Simulation summary

YFeCo₃B (P6/mmm, no. 191) | r2SCAN | net magnetic moment 0.0 μB per atom [experimental value: saturation moment per atom 0.717 μB]
PBr₅ (P6₃/mmc, no. 194) | optB86b-vdW | formation energy -0.1 eV per atom [experimental value: PBr5 (Pbcm): formation enthalpy -269.9 kJ/mol (298.15 K)]
CuCoF₆ (R-3, no. 148) | r2SCAN | density 4.64 g/cm³ | energy above competing phases -16 meV/atom | cohesive energy 3.65 eV/atom
AgXeF₉ (I4/m, no. 87) | r2SCAN+D4 | density 4.36 g/cm³ | energy above competing phases -25 meV/atom